Computed values

Q: What does r²SCAN give for the V-Rh-Zn compound VRh2Zn (space group #47)?
A: The ΔEf is -0.50 eV/atom.

Q: What does r²SCAN give for the titanium vanadium carbide Ti3VC4 (space group #139)?
A: The ΔEf is -0.87 eV/atom.

Task: estimate the r²SCAN+U result for the potassium lithium plutonium bromide K2LiPuBr6 (space group #14).
Answer: ΔEf -1.96 eV/atom

Task: estimate the r²SCAN result for Ca3 N2 Si2 (space group #11).
Answer: ΔEf -0.98 eV/atom

Task: estimate the r²SCAN result for the Ca-Pd-Zn compound CaPd2Zn2 (space group #139).
Answer: ΔEf -0.60 eV/atom

Task: estimate the r²SCAN+rVV10 result for Hg2 Se4 Si1 (space group #82).
Answer: ΔEf -0.37 eV/atom

Task: estimate the r²SCAN result for the Sr-Mg-Au compound SrMg11Au (space group #12).
Answer: ΔEf -0.15 eV/atom

Q: What does r²SCAN give for the cerium yttrium nitride Ce3YN4 (space group #65)?
A: The ΔEf is -1.75 eV/atom.

Task: estimate the r²SCAN+U result for the cesium cobalt fluoride CsCoF6 (space group #12).
Answer: ΔEf -1.98 eV/atom

Task: estimate the r²SCAN+rVV10 result for the calcium yttrium scandium telluride Ca3Y2ScTe6 (space group #12).
Answer: ΔEf -1.67 eV/atom

Task: estimate the r²SCAN result for sodium carbide (space group #142).
Answer: ΔEf 0.11 eV/atom
Measurements on it find a formation enthalpy of 17.18 kJ/mol, or 0.04451 eV/atom (298 K).

Task: estimate the r²SCAN+U result for the strontium cobalt oxide Sr3Co2O6 (space group #15).
Answer: ΔEf -2.29 eV/atom